Computed values

compound & space group & case & theory & remark & result \\
\hline
hafnon (HfSiO$_{4}$) & - & Y$_{Hf}$-Y$_{Hf}$ complex, lowest-energy structure taken separately for each charge & HSEsol & not checked against measurements & defect relaxation volume in charge state -1 at E$_{F}$ = E$_{VBM}$ 17.5 Å³; ΔV$_{rel}$ (q = -1, E$_{F}$ = E$_{C}$) 13.9 Å³ \\
MgO & - & Ti$_{Mg}$-F$_{O}$ complex, charge +1, spin 1, about C4v symmetry, nucleus: Ti with 5 O at 2.13 to 2.16 Å and 1 F at 2.24 Å, part of the defect and with the most spin & HSE06 & transition-metal guests' couplings missed their lab check; much of the isotropic part may be the PAW potential's error; the orbital term is left out, and may be large & ⁴⁷Ti isotropic hyperfine coupling constant 40.9 MHz \\
gaseous ZrCl2(NEt2) & - & name: dichloro(diethylamido)zirconium & binary-encounter-Bethe (BEB) theory on G0W0 levels//ωB97X-D3(BJ) & not checked against measurements & total ionization cross section at an incident electron energy of 50 eV 24.8 Å²; total ionization cross section at an incident electron energy of 70 eV 25.9 Å²; total ionization cross section at an incident electron energy of 100 eV 25.0 Å²; total ionization cross section at an incident electron energy of 200 eV 19.5 Å²; total ionization cross section at an incident electron energy of 500 eV 11.3 Å²; total ionization cross section at an incident electron energy of 1000 eV 6.79 Å² \\
4H-SiC & - & Ti$_{Si}$-S$_{C}$ complex, lowest-energy structure taken separately for each charge & HSE06 & not checked against measurements & (+1/0) charge transition level above the VBM at -1.5% hydrostatic volume change 2.743 eV; (+1/0) charge transition level above the VBM at +1.5% hydrostatic volume change 2.706 eV; thermodynamic transition level ε(+1/0) relative to the valence band maximum under -2% biaxial strain in the (001) plane 2.599 eV; thermodynamic transition level ε(+1/0) relative to the valence band maximum under +2% biaxial strain in the (001) plane 2.637 eV; defect level E(+1/0) − E$_{v}$ in the most stable orientation, uniaxially stressed along [100] to -1% strain 2.662 eV; defect level E(+1/0) − E$_{v}$ in the most stable orientation, uniaxially stressed along [100] to +1% strain 2.702 eV \\
amorphous GaZnO_x (Ga/Zn = 2/1) & - & O atom (neighbours Ga at 1.86 Å (which has 4 O), Ga at 1.89 Å (3 O), Zn at 1.98 Å (4 O); 3.79 Å from the defect) at an O vacancy holding one H (charge 0; as H on metal; the missing O was bonded to 2 Ga and 1 Zn; nearest metals Ga at 1.8 Å, Ga at 1.9 Å, Zn at 3.3 Å, Ga at 3.3 Å and Ga at 3.3 Å) & r²SCAN & not checked against measurements; a learned potential made the glass; the structure isn't a minimum in HSE06; it may ionize in a larger cell; this form is never the stable one in HSE06 & ¹⁷O Fermi contact term -96.0 MHz; oxygen-17 principal hyperfine parameter A of smallest magnitude -85.0 MHz; ¹⁷O HFC tensor principal value of intermediate magnitude -85.0 MHz; ¹⁷O HFC tensor principal value of greatest magnitude -118 MHz \\
gas-phase ligand exchange MoO2I2 + (CH3)2NNH2 → MoO2(CH3N(CH3)NH)I + HI & - & - & PBE0-D3(BJ)//ωB97X-D3(BJ) & the same calculation in ωB97M-V missed its lab check on activation energies; the saddle lies below the separated products & activation enthalpy at 298 K relative to the separated reactants on the singlet surface -4.2 kJ/mol \\
clean Pd(111) & - & surface Pd atom (bonded to 9 Pd, and to Si of the adsorbate; 0.1 Å above the adsorbate-free surface's top heavy atom; Pd-Pd 2.70 to 2.85 Å, Pd-adsorbate Si 2.25 Å) beside reacted SiH2Cl2 (split into Cl2Si (on Pd) and 2 × H (on Pd)), adsorption density 0.95 nm⁻² & PBEsol ΔSCF on r²SCAN+rVV10 geometries & its lab check passed, but had no case like this; other products may be lower & Pd 3d5/2 core-level binding energy relative to E$_{F}$ (calibrated against one experimental peak) 335.74 eV; Pd 3d5/2 chemical shift referenced to the substrate's own Pd 3d5/2 line 0.66 eV \\
transition state of the gas-phase oxidative addition Mo(EtCp)2 + CH3OH → MoH(CH3O)(EtCp)2 & - & triplet channel & ωB97X-D3(BJ) & - & distance between the O and H atoms of the bond being broken 1.61 Å; O-H Mayer bond order (breaking bond) 0.17; forming Mo–O bond length 2.60 Å; Mayer bond order of the developing molybdenum–oxygen bond 0.31; forming Mo–H bond length 1.69 Å; Mayer bond order of the developing molybdenum–hydrogen bond 0.69 \\
clean W(110) & - & band of the Mo-O stretch of O bonded to Mo and W (mixed with the W-O stretch of O bonded to Mo and W; one mode per cell) at the reacting site after the step MoO2Cl2 → MoOCl2* + O*, cell area 1.1 nm² & rev-vdW-DF2 & the product may have lower forms & average length of the stretching bonds 1.896 Å \\
2×1 reconstruction of clean Si$_{0.5}$Ge$_{0.5}$(001) & - & band of the scissor of AsH2 bonded to Si (one mode per cell) at the reacting site after the step AsH3(g) → AsH2* + H* (at the two atoms of one dimer (bare Si and bare Si)), cell area 2.5 nm² & PBEsol & not checked against measurements; the product may have lower forms & IR intensity per cell from the dynamic dipole normal to the surface 0.8 km/mol \\
thermal ALD of Ir on Ir(100) from Ir(MeCp)(cod), then N2H4 & - & doses: 10 Pa for 2 s then 100 Pa for 10 s, with 5 s purges, cod: 1,5-cyclooctadiene & a mean-field microkinetic model on optB88-vdW//rev-vdW-DF2 (worse than guessing on published processes) & this model missed its lab check; the model has no sink for the precursor's carbon, so any that stays limits growth; near this end, the cycles swing, perhaps falsely, and their mean is taken & lower limit of the ALD temperature window (scanned from 50 to 400 °C) 350 °C \\
amorphous InZnO_x (In/Zn = 1/5) & - & Zn atom (bonded to 4 O at 1.96 to 2.03 Å), melt-quench model no. 3, without defects & r²SCAN with semicore states & such values missed their lab check; a learned potential made the glass & ⁶⁷Zn quadrupolar coupling constant C_Q 11.5 MHz \\
threefold-coordinated (sp²) amorphous BN & - & reaction B-N + H2S → B-SH + H-N of one molecule with one B-N bond, one scissile bond of 1.41 Å selected for a low-lying transition state, with 3 N around the target B and 3 B around the leaving N, whose other bonds are at 112° and 123° to it & transition-state theory on r²SCAN+rVV10 & not checked against measurements; the glass is a bond-switching model; other bonds change too; the highest of 2 saddles; rough, as the saddle's unstable mode wasn't resolved; the attacked bond doesn't fully break; no tunnelling or back reaction & log10 of the pre-exponential factor in s⁻¹ at 900 °C, including the zero-point contribution 10.5 \\
beta-Si$_{3}$N$_{4}$ & P6$_{3}$/m & Pd$_{Si}$, charge -1, spin 3/2, about Cs symmetry, nucleus: N with 3 Si at 1.72 to 1.73 Å, 4.49 Å from the atom with the most spin & HSE06 & the ground state is unsure & nitrogen-14 hyperfine interaction tensor eigenvalue closest to zero 1.17 MHz; intermediate-magnitude principal value of the ¹⁴N hyperfine tensor 1.19 MHz; largest-magnitude principal component of the nitrogen-14 hyperfine interaction 2.54 MHz; core-polarization correction to the ¹⁴N Fermi-contact hyperfine coupling -0.39 MHz \\
MnP-type NiSi with Co substituted on Si sites at the (011) twin boundary & - & Γ = 1/0.66 atoms/nm² & r²SCAN & not checked against measurements & solute binding energy at the most stable site relative to a substitutional site in bulk NiSi, negative if bound 0.14 eV \\
bare, unpassivated (001) surface of the C54 polymorph of TiSi$_{2}$ & - & I atom (bonded to Ti, and to Ti of the surface; one of 4 alike) of intact adsorbed TiI4, adsorption density 0.64 nm⁻² & RPBE ΔSCF on r²SCAN+rVV10 geometries & its lab check passed, but had no case like this; the thin slab distorts; the surface is metastable, as it has a lower form; partly dissociated, with a bond stretched by over 18% & I 3d5/2 core-level binding energy relative to E$_{F}$ (calibrated against one experimental peak) 619.62 eV \\